Task: estimate the GW (G₀W₀@PBEsol) result for C14H6Br2O2 (space group P-1) (at 4 GPa).
Answer: computed Eg 2.41 eV